Computed values

Compound; Symmetry; Theory; Result
orthorhombic CaMn2O6Sr; Pmc21; DFT-HSE06; size of the largest magnetic moment inside any manganese atomic sphere 2.54 μ_B
monoclinic CrO6V2; C2; DFT-HSE06; "size of the largest magnetic moment inside any chromium atomic sphere 2.45 μ_B; size of the largest magnetic moment inside any vanadium atomic sphere 0.74 μ_B"